DFT results

r2SCAN meta-GGA gives TiSn9O20 (space group C2/m) (temperature: 600 K) a phonon frequency below which 50% of the heat is carried of 84 cm^-1 and a phonon frequency below which 90% of the heat is carried of 204 cm^-1.
r2SCAN+rVV10 and r2SCAN predicts that Ag2TeSe2S (space group Cc) has a second-order elastic constant C46 of 3.7 GPa.